DFT results

Si0.5Ge0.5(100)-(2×1):H surface with one H bonded to each dimer atom, recoil ejection of GeH from the surface, kick along the outward normal to the group GeH as a whole, which has 1 Ge-Ge and 2 Ge-Si bonds to the surface and whose Ge lies 1.46 Å below the highest atom, 1.22 nm² cell at 0 K, one trajectory after a recoil of 9.53 eV
functional: r2SCAN molecular dynamics
F_restoring on GeH at t = 10.32 fs: 3.09 eV/Å
F_restoring on GeH at t = 21.69 fs: 4.21 eV/Å
F_restoring on GeH at t = 35.46 fs: 3.52 eV/Å
F_restoring on GeH at t = 50.18 fs: 1.81 eV/Å
F_restoring on GeH at t = 68.05 fs: 1.61 eV/Å
F_restoring on GeH at t = 88.24 fs: 1.22 eV/Å